First-principles data

When a HfIn2F6(0001) slab (P-3m1, trigonal) is calculated with r²SCAN, the surface energy per unit area is 0.07 J/m^2.
When the (10-11) surface of Mg4NiRh (P6222) (no spin) is calculated with r²SCAN+rVV10, the surface energy per unit area is 1.34 J/m^2.